Calculations on a C atom (in C4H10AlO; bonded to 3 H and Al) of the adsorbed product of the step AlMe2(OiPr) → AlMe(OiPr)* + Me* on Ir(111) (clean surface) (adsorbed at a surface density of 0.98 × 10¹⁴ per cm²) with RPBE ΔSCF on r²SCAN+rVV10 geometries (remark: not checked against measurements; the product may have lower forms) yield a ΔBE (C 1s, adsorbate-free surface WF added) vs. C bonded to 3 H and Al in the gas-phase DMAI monomer, AlMe2(OiPr) of -1.05 eV.

With r²SCAN ΔSCF on r²SCAN+rVV10 geometries, we obtain for a C atom (in C9H21O3Ti; bonded to 3 H and C; one of 6 alike) of the adsorbed product of the step O-H* + Ti(OiPr)4 → O-Ti(OiPr)3* + iPrOH on hydroxyl-terminated monoclinic HfO₂ (-111) (terminal OH: 2.3 nm⁻², bridging OH: 2.3 nm⁻², H₂O: 2.3 nm⁻²) (adsorbed at a surface density of 0.76 × 10¹⁴ per cm²) (remark: not checked against measurements; the product may have lower forms) a core-level C 1s binding-energy shift (relative to C bonded to 3 H and C in gaseous Ti(OiPr)4) of -0.54 eV, an initial-state part of the C 1s shift (relative to C bonded to 3 H and C in gaseous Ti(OiPr)4) of 0.21 eV and a final-state (screening) part of the C 1s shift (relative to C bonded to 3 H and C in gaseous Ti(OiPr)4) of -0.75 eV.

With PBEsol ΔSCF on r²SCAN+rVV10 geometries, we obtain for a C atom (bonded to O and 2 C; one of 2 alike) of intact adsorbed acetylacetone (enol) on pristine Cu₂O (111) facet (adsorbed at a surface density of 0.81 × 10¹⁴ per cm²) (remark: not checked against measurements; another termination may be more stable; the surface is metastable, as it has a lower form; includes a rearrangement of the slab; less sure, as electrons probably drifted into a level that the hole pulls down) a carbon 1s core-level binding-energy shift relative to C bonded to O and 2 C in gaseous Hacac, C-O 1.25 Å, C-C 1.43 to 1.50 Å of -1.26 eV.

With PBEsol ΔSCF on r²SCAN+rVV10 geometries, we obtain for a C atom (bonded to 3 H and C; C-C 1.51 Å) of intact adsorbed acetylacetone (enol) on Pt(111) (clean surface) (adsorbed at a surface density of 0.94 × 10¹⁴ per cm²) (remark: not checked against measurements) a core-level C 1s binding-energy shift (relative to C bonded to 3 H and C in gaseous Hacac, 1.50 Å from its heavy neighbour, after adding the adsorbate-free surface's work function) of -1.02 eV.

With HSE06 ΔSCF on r²SCAN+rVV10 geometries, we obtain for a C atom (in C2H5O; bonded to 2 H, O and C) of the adsorbed product of the step OH* + EtOH → OEt* + H2O on hydroxylated rutile SnO2(110), with 4.7 terminal OH and 4.7 bridging OH per nm² (coverage 0.78 per nm²) (remark: not checked against measurements; the product may have lower forms) a C 1s CLS relative to the free EtOH molecule, C bound to 2 H, O and C of -1.32 eV.

With PBEsol ΔSCF on r²SCAN+rVV10 geometries, we obtain for a C atom (in C6H14N; bonded to H, N and 2 C; one of 2 alike) of the adsorbed product of the step SiH3(NiPr2) → SiH3* + NiPr2* on pristine GaAs (110) facet (adsorbed at a surface density of 0.74 × 10¹⁴ per cm²) (remark: not checked against measurements; the product may have lower forms) a core-level C 1s binding-energy shift (relative to C bonded to H, N and 2 C in gaseous SiH3(NiPr2)) of -1.58 eV.

Calculations on a C atom (in C3H9Si; bonded to 3 H and Si, and to Al of the surface) of the adsorbed product of the step SiMe3(NMe2) → SiMe3* + NMe2* on bare AlN(10-10) (coverage 1.08 per nm²) with HSE06 ΔSCF on r²SCAN+rVV10 geometries (remark: not checked against measurements; the product may have lower forms) yield a C 1s core-level shift relative to C bonded to 3 H and one Si in gas-phase SiMe3(NMe2) of 0.01 eV.

With PBEsol ΔSCF on r²SCAN+rVV10 geometries, we obtain for a C atom (in CH3; bonded to 3 H, and to Al of the surface) of reacted InMe3 (split into C2H6In (on O) and CH3 (on Al)) on clean amorphous Al₂O₃ (adsorbed at a surface density of 0.90 × 10¹⁴ per cm²) (remark: not checked against measurements; one small patch, and a learned potential made the glass; other products may be lower) a C 1s core-level shift relative to C bonded to 3 H and In in gas-phase InMe3 of -0.40 eV.

Calculations on a C atom (bonded to H and 2 C; one of 2 alike) of intact adsorbed (benzene)(1,3-cyclohexadiene)ruthenium on Mo(110), with half a layer of O in threefold hollows (2×1) (coverage 0.89 per nm²) with r²SCAN ΔSCF on r²SCAN+rVV10 geometries (remark: not checked against measurements; partly dissociated, with a bond stretched by over 18%; at best metastable, as a reacted form is lower) yield a core-level C 1s binding-energy shift (relative to C bonded to H, 2 C and Ru in gaseous Ru(C6H6)(chd), a mean over 6 such atoms, after adding the adsorbate-free surface's work function) of -1.42 eV, an initial-state part of the C 1s shift (relative to C bonded to H, 2 C and Ru in gaseous Ru(C6H6)(chd), a mean over 6 such atoms, after adding the adsorbate-free surface's work function) of 0.60 eV and a final-state (screening) part of the C 1s shift (relative to C bonded to H, 2 C and Ru in gaseous Ru(C6H6)(chd), a mean over 6 such atoms, after adding the adsorbate-free surface's work function) of -2.02 eV.

Calculations on a C atom (bonded to 3 H and Si; one of 2 alike) of intact adsorbed SiMe2Cl2 on Ru(0001) (clean surface) (adsorbed at a surface density of 0.99 × 10¹⁴ per cm²) with r²SCAN ΔSCF on r²SCAN+rVV10 geometries (remark: not checked against measurements; at best metastable, as a reacted form is lower; the hole is probably overscreened in this small cell) yield a core-level C 1s binding-energy shift (relative to C bonded to 3 H and Si in gaseous SiMe2Cl2, after adding the adsorbate-free surface's work function) of -0.72 eV and a final-state (screening) part of the C 1s shift (relative to C bonded to 3 H and Si in gaseous SiMe2Cl2, after adding the adsorbate-free surface's work function) of -2.10 eV.

Calculations on a C atom (in C4H10Al; bonded to 3 H and C; one of 2 alike) of reacted AlEt3 (split into C4H10AlF (with F from the slab, on F) and C2H5 (on Si)) on Si(100)-(2×1) with the dangling bond of every dimer atom saturated by one F (adsorbed at a surface density of 0.85 × 10¹⁴ per cm²) with PBEsol ΔSCF on r²SCAN+rVV10 geometries (remark: not checked against measurements; other products may be lower) yield a carbon 1s core-electron binding energy shift (ΔCEBE) relative to the C site bonded to 3 H and one C in gaseous Al(C2H5)3 of -0.30 eV.

Calculations on a C atom (bonded to 2 H at 1.09 Å and 2 Si at 1.93 to 1.97 Å; bonded to the added H; 1.3 Å into the amorphous SiO2 from the interface at the Si face (0001) of 4H-SiC) at interstitial H (charge 0; spin moment 1 μB; 1.5 Å into the amorphous SiO2 from the interface at the Si face (0001) of 4H-SiC) in a stack of nitrided SiO₂ on the 4H-SiC{0001} faces with HSE06 ΔSCF (remark: atoms' shifts narrowly missed their lab check; one small model of the interface; the mean of any spin-split line; includes a wider rearrangement of the stack; atoms move off their sites) yield a C 1s chemical shift relative to the same atom in the absence of the defect of -0.01 eV.